{"formula": "BN", "sg": "P-6m2, No. 187", "case": "2D sheet, 3-layer-thick film", "xc": "rev-vdW-DF2", "mean distance to the nearest neighbour [Å]": 1.449, "height between the outermost atoms [Å]": 6.543, "mean spacing of the layers [Å]": 3.271}